Computed values

Within r2SCAN+rVV10 on rescaled rev-vdW-DF2 geometries, substitutional Ge on one Si site 4.4 Å below the Si-terminated (112) surface of tetragonal WSi2 (remark: the same calculation in rev-vdW-DF2 missed its lab check on pure metals) is found to have a Ge-for-Si substitution energy vs. solid germanium and silicon of 0.66 eV.
gaseous Cu(OH) (name: hydroxocopper) was studied in ωB97X-D3(BJ), where its Hirshfeld atomic charge of Cu equals 0.40 e and its Hirshfeld charge of the hydroxo ligand equals -0.40 e.
Within scalar-relativistic PBE0, a pair of neutral Ne and Sc atoms in vacuum (lowest electronic state found, relative to the separated-atom limit) (remark: not checked against measurements) is found to have an interaction energy at a separation of 0.4 Å of 965.4 eV, an interaction energy at a separation of 0.45 Å of 710.9 eV, an interaction energy at a separation of 0.5 Å of 518.3 eV, an interaction energy at a separation of 0.6 Å of 284.0 eV, an interaction energy at a separation of 0.7 Å of 166.5 eV and an interaction energy at a separation of 0.8 Å of 104.7 eV.
Within r2SCAN+rVV10 with PBEsol's Born charges and ε∞, a coherent, periodic (001) multilayer of perovskite-phase SrTiO3 and CaZrO3 (1 and 1 cation planes in turn, stress-free, space group Pc, pseudocubic axes a ≤ b, single domain at 0 K and fixed strain) (remark: this method missed its lab check; the cell is polar, so this may be a frozen ferroelectric's response; omits the quantum motion that keeps real SrTiO3 non-polar) is found to have a cross-plane relative permittivity εr between applied fields of ±1 MV/cm of 65.9, a polarization induced by 1 MV/cm (normal to the layers, in the stiffer sense) of 5.29 μC/cm², an energy density stored at 1 MV/cm (normal to the layers, in the stiffer sense) of 2.54 J/cm³, a polarization induced by 1 MV/cm (normal to the layers, in the softer sense) of 6.21 μC/cm² and an energy density stored at 1 MV/cm (normal to the layers, in the softer sense) of 3.18 J/cm³.
Within PBE0-D3(BJ)//ωB97X-D3(BJ), the gas-phase dissociative ionization e⁻ + SiMe(OEt)3 → Si(OEt)3 + CH3⁺ + 2 e⁻ (remark: not checked against measurements) is found to have a reaction threshold energy from thermochemistry at 0 K of 13.98 eV.
Within PBEsol, the polar Pca2₁ phase of HfO2 with 18.8 cat.% Dy and compensating vacancies on 4.69% of O sites (cell and ions relaxed to zero stress, single Hf26Dy6O61 SQS cell) (remark: the polar phase is strongly distorted) is found to have a ⟨ε^S⟩, static relative permittivity of 26.9, a static k value along the long a-axis at fixed strain of 22.3, an εb at fixed strain (static) of 25.6 and an εc at fixed strain (static, polar axis) of 32.8.
The solute element Mo at the (100)-oriented free surface of Cu (Fm-3m, cubic) ((9 -1 1) vicinal slab, no reconstruction, steps ∥ [011], terraces 11.4 Å across, 1 Mo/7.6 Å of step, Mo-for-Cu substitution in the surface layer at mid-terrace) was studied in RPBE on rescaled PBEsol geometries (remark: relaxed with another moment than this method's), where its magnetic moment on the Mo atom equals 2.6 Bohr magnetons.
Within transition-state theory on r2SCAN+rVV10, the reaction O-H* + hexyne → O-(hexyne·H)* (hexyne = 3-hexyne) on amorphous Al2O3 with 7.2 OH per nm² (1.11 nm² cell, gas at 10 Pa) (remark: this method missed its lab check on sticking probabilities; a lower path may exist; includes a surface proton's move; one patch of a glass that a learned potential made; the slab has a lower form) is found to have an Arrhenius activation energy of the surface reaction starting from the adsorbed state at 250 °C of 1.62 eV, a log10 of the forward prefactor in s⁻¹ at 250 °C, with the adsorbed state as the initial state of 11.1, a lg(k/s⁻¹) for the reaction starting from the adsorbed state, 250 °C of -4.5, a base-10 logarithm of the reverse rate coefficient in s⁻¹ at 250 °C of -0.3 and a log10 of the site-normalized forward reaction rate in s⁻¹ at 250 °C, treating the reaction as irreversible of -10.0.
Within RPBE//r2SCAN+rVV10, the etch step *RuOCl + *Cl → RuOCl2(g) (the Ru is an adatom, and takes Cl from the terrace) on Ru(0001) with 6.0 Cl per nm² on its terrace (1.01 nm² cell) (remark: not checked against measurements; a higher saddle may lie on the way; the saddle may be that of another motion) is found to have an energy barrier of 0.22 eV and an Ea,rev (from the adsorbed products) of 0.26 eV.
Within r2SCAN, C_O-F_O in monoclinic HfO2 (minimum-energy configuration at every charge state) (remark: the pair may not be bound; the supercell may bias an open shell's anisotropy; not checked against measurements) is found to have a P_min (q = +4, EF at VBM), lowest principal value of the elastic dipole tensor Pij (P > 0 for expansion) of -7.0 eV, an intermediate principal value of the elastic dipole tensor (positive = expansive) for charge state +4, Fermi level at the VBM of 5.1 eV and a largest eigenvalue of the defect force-dipole tensor at charge +4, with the Fermi level at the valence band edge (positive when the defect expands the lattice) of 11.8 eV.
Within PBEsol on r2SCAN+rVV10 geometries, In/Ta-substituted SrTiO3 in the perovskite structure (1 Ti-site In and 1 Ti-site Ta per 8 f.u.) (minimum-energy configuration among those sampled, fully optimized, P1 symmetry, a ≤ b ≤ c in pseudocubic notation) (remark: not checked against measurements; functionals give different space groups) is found to have a mean Born effective charge Z*aa of Sr of 2.56 e, an average Z*bb(Sr) of 2.56 e, an average c-axis Born charge of strontium of 2.53 e, a mean Born effective charge Z*aa of Ti of 6.64 e, an average Z*bb(Ti) of 6.61 e and an average c-axis Born charge of titanium of 6.35 e.
One HF molecule in amorphous SiBCN with 8% H (modelled as Si28B24N54C8H10) was studied in rev-vdW-DF2 on r2SCAN+rVV10 geometries (remark: not checked against measurements; the glass is a bond-switching model; for the intact gas, which may also react with the glass; may be too low, as a cell with no path isn't counted; in some cells the gas reacts beyond the saddle), where its median of ETS − E_gas for permeation over 3 cells (TS: highest point of the easiest path through the glass, gas: free-gas reference state) equals -0.07 eV and its migration barrier from the lowest-energy site to the highest saddle point on the most favorable path through the glass, median across 3 simulation cells equals 0.75 eV.